| formula | functional | result |
|---|---|---|
| TiN/HfO₂ (1.8 nm)/SiO₂ (0.5 nm) stack with 1 La in the cap plane, 3 N in the O plane and 4 W in the contact plane | VASP (PBE) | threshold voltage (Vt) -0.399 V; log₁₀ of the gate dielectric leakage 0.0962 A/cm²; channel sheet carrier density 21.8 10¹²/cm²; effective WF 3.80 eV |
| TiC/HfO₂ (1.8 nm)/SiO₂ (0.74 nm) with 1 Sc in the cap plane and 4 Pt in the contact plane | Our DFT code (LDA) | threshold voltage (Vt) 1.31 V; channel sheet carrier density 3.97e-11 10¹²/cm²; effective WF 5.52 eV; interfacial work of separation 1.53 J/m2 |
| HKMG stack (HfN gate, 2.1 nm HfO₂ HK, 0.5 nm SiO₂ IL, O plane containing 3 C) | drift-diffusion with the PBEsol/HSE06 barrier | threshold voltage (Vt) 0.245 V; channel sheet carrier density 7.90 10¹²/cm² |
| MoC/2.5 nm HfO₂/0.7 nm SiO₂ gate stack with 3 N in the O layer and 4 Al in the contact atomic layer | VASP (PBE) | threshold voltage (Vt) -0.568 V; log₁₀ of the gate dielectric leakage -2.58 A/cm²; effective WF 3.65 eV |
| HKMG stack (WC gate, 2.8 nm HfO₂ HK, 0.4 nm SiO₂ IL, O plane containing 2 N) | Our DFT code (LDA) | threshold voltage (Vt) -0.0394 V; log₁₀ of the gate dielectric leakage -5.01 A/cm²; channel sheet carrier density 12.9 10¹²/cm²; effective WF 4.16 eV; interfacial work of separation 6.20 J/m2 |